Calculated properties

formula & system & theory & remark & ECN_av(Al) & average bond length around aluminum [Å] & mean net atomic charge of Al from Bader analysis [e] & shortest aluminum–hydrogen distance [Å] & mean per-bond change in bond vector at large distances from the dopants [Å] \\
\hline
m-ZrO$_2$ ($\bar{1}$11) slab in vacuum (P21/c, 6 cation layers) & with 2 H2O taken up on each face, doped with 1 Al for Zr and 1 interstitial H per 44 Å² cell, dopants in the second cation layer & r2SCAN+rVV10 & not checked against measurements & 6.0 & 1.950 & 2.53 & 2.13 & 0.01 \\